ordered Hf0.5Ti1.5Ge in I4mm, #107; PET-OMAD-S (machine-learned potential); E_f -0.70 eV/atom
caesium tellurite in P321, #150; r2SCAN+D3(BJ) (remark: without LO-TO splitting); ω_max(Γ) 767 cm^-1
MoCa2O5 in C2, #5; DFT-HSE06; cell volume per atom 15.1 Å^3/atom
In4CsCl5 in I4/m, #87; DFT-r2SCAN; density 3.628 g/cc; ⟨d_NN⟩ 2.996 Å; lattice parameter along the a axis 10.37 Å; unit cell dimension c 6.552 Å; Cl-site bond length averaged over the 6 nearest neighbours 3.287 Å
MgMoN2 in P63/mmc; AM05; min. optical phonon freq. at Γ (imag. as negative) 122.7 cm^-1; orientationally averaged electronic relative permittivity ε_r,∞ 11.36; isotropically averaged refractive index n(λ → ∞) 3.371
LiNi2Sb in Fm-3m; OFR2; cell volume per atom 12.9 Å^3/atom
Fe5Ni in P4/mmm, +1.5% uniaxial strain along [001]; DFT-PBEsol (remark: not the ground state; without LO-TO splitting); ω_max(Γ) 324 cm^-1
Zn2PBr in I-42d, #122, -0.5% strain applied along the [001] axis; DFT-r2SCAN; min. optical phonon freq. at Γ (imag. as negative) 42.85 cm^-1; orientationally averaged electronic relative permittivity ε_r,∞ 5.822; isotropically averaged refractive index n(λ → ∞) 2.413; signed birefringence (n_ε − n_ω) 0.036
Ga2In3B2As7 in R3m, #160; DFT-r2SCAN; theoretical bandgap 0.00 eV
Bi2Au6In3Sb in P1, #1; DFT-r2SCAN; mean Bi–neighbor distance (6 nearest neighbors) 2.956 Å
NiAgIn in Imma; DFT-HSE06 (remark: doubtful: it includes the strain energy of another functional's geometry); E_f 0.01 eV/atom
Mo10TiTa in P-1, #2; DFT-HSE06; theoretical bandgap 0.00 eV
CrInCaF6 in P312, #149; DFT-HSE06; m_e* 1.61 m_e
Pt2PbSrBa2O6 in Cm, #8; DFT-r2SCAN; E_f -1.88 eV/atom
Cu2TeBr6 in R-3, #148, +2.4% strain along [1-100], no Poisson relaxation; r2SCAN+D3(BJ); theoretical minimum direct energy gap 1.377 eV
AlCuHf2 in Pmmm, #47; DFT (LDA); E_f -0.21 eV/atom
NbW4Ta2 in R-3m, #166; HSE12s; cell volume per atom 16.5 Å^3/atom
Ge3Se4O2 in P1, +1.2% biaxial strain in the (010) plane; DFT-PBEsol; theoretical minimum direct energy gap 1.439 eV
IrRhZnGa in F-43m; DFT-PBEsol; E_f -0.49 eV/atom
Sr3AsClBr2 in P4/mmm, #123; DFT-r2SCAN; min. optical phonon freq. at Γ (imag. as negative) 31.83 cm^-1; orientationally averaged electronic relative permittivity ε_r,∞ 4.107; isotropically averaged refractive index n(λ → ∞) 2.027
Nb3Se2 in I4/mmm, #139; r2SCAN+rVV10; cell volume per atom 19.6 Å^3/atom
ordered Ga0.25Al0.75P0.5As0.5 in Pmm2, #25, P = 3 GPa; DFT-PBEsol; theoretical minimum direct energy gap 1.260 eV
GaAlNAs in P3m1, at 6 GPa; DFT-r2SCAN; lattice parameter along the a axis 3.509 Å; unit cell dimension c 5.875 Å; density 4.920 g/cc; ⟨d_NN⟩ 2.029 Å; minimum first-shell distance around Al 1.858 Å; d_max from Al to its first coordination shell 1.858 Å
Ga5ZnNb2 in Cmmm, #65; DFT-HSE06; min. optical phonon freq. at Γ (imag. as negative) 85.35 cm^-1
Al4NAs2P in P3m1, #156; DFT-PBEsol; E_f -0.45 eV/atom
MoW2Nb2Ta in Cmmm, #65; DFT-r2SCAN; lattice parameter along the a axis 3.225 Å; b-axis lattice constant 4.588 Å; unit cell dimension c 13.57 Å; density 13.74 g/cc; ⟨d_NN⟩ 2.772 Å
W2Ca3N6 in I4/mmm, #139; DFT-HSE06; cell volume per atom 13.5 Å^3/atom
Ge9Sn5 in R3m, #160; GFN1-xTB (tight binding); cell volume per atom 27.2 Å^3/atom
ordered MgS0.8Te0.2 in I-4m2, #119, (001) in-plane biaxial strain of +2%, no out-of-plane cell relaxation; r2SCAN+D3(BJ)-ATM; static dielectric constant κ 6.9
iron monoaluminide in Imma, #74, P = 4 GPa; DFT-PBEsol; magnetic moment per atom 0.00 Bohr magnetons per atom
Ni3S in Cmcm, #63, with the lattice vectors of Pd3S; MACE-MPA-0 (machine-learned potential); min. optical phonon freq. at Γ (imag. as negative) -59.67 cm^-1
Zn2AuTi3 in P4mm, #99; DFT-PBEsol; min. optical phonon freq. at Γ (imag. as negative) 94.94 cm^-1; e-ph resistivity at 300 K (I ∥ ab) 43.98 uOhm cm; ρ_ph(300 K) along c 722.9 uOhm cm; electron-phonon coupling strength λ 0.265; electronic mean free path ℓ at 300 K 3.804 nm